First-principles data

HISS+SOC gives a (100)-oriented surface of Cs2RuO2Cl4 (space group I4/mmm, No. 139) (3.6 Å film) a theoretical bandgap of 4.09 eV.

DFT-r2SCAN gives Sc3CuO (space group Cmcm, No. 63) a unit cell dimension a of 3.288 Å, a length of lattice vector b of 11.28 Å and a unit-cell edge length c of 8.657 Å.

DFT-r2SCAN gives RbLiCl2 (space group P4/nmm, No. 129) a unit cell dimension a of 4.766 Å and a unit-cell edge length c of 9.160 Å.

DFT-PBEsol gives FeIrPt6 (space group C2/m, No. 12) a DOS within ~0.4 eV of EF of 0.956 states/eV per atom, a spin polarization near EF of 4.04 % and a highest spin moment of any atom of 3.195 μ_B.

DFT (LDA) predicts that LiYI4 (space group P2/m) has a cell volume per atom of 34.1 Å³ per atom.

HSE12s predicts that SrIrCuZn (space group R3m) has a DOS within ~0.4 eV of EF of 0.347 states/eV per atom.

DFT-r2SCAN predicts that Fe2CoNiGe8 (space group Immm) has a Ni–neighbour distance averaged over the 6 closest atoms of 2.333 Å.

DFT-PBEsol predicts that a neutral Li-on-Sb antisite defect in Li2PdSb (space group F-43m, No. 216) (32-atom cell) has a DOS within ~0.4 eV of EF of 0.308 states/eV per atom.

DFT-r2SCAN gives a neutral Ge vacancy in half-Heusler NbIrGe (space group F-43m) (48-atom cell) a theoretical largest spacing between adjacent energy levels near the Fermi level of 0.253 eV and a theoretical E_LUMO − E_HOMO of 0.000 eV.

DFT-PBEsol predicts that a neutral Mg-on-Sc antisite defect in MgScZr2 (space group Pmm2, No. 25) (32-atom cell) has a DOS within ~0.4 eV of EF of 1.092 states/eV per atom.

BEEF-vdW predicts that a Cr atom occupying a Ni lattice site in VNi3Se4 (space group P-43m, No. 215) (1 in 12) has a DOS within ~0.4 eV of EF of 0.786 states/eV per atom, a spin polarization near EF of -4.75 %, a net spin magnetic moment per cell of 0.680 μ_B and a highest spin moment of any atom of 1.776 μ_B.

r²SCAN+rVV10 gives a (010)-oriented surface of SnTiO3 (space group P21/m, No. 11) (7.5 Å film) a VBM depth below vacuum of 6.10 eV.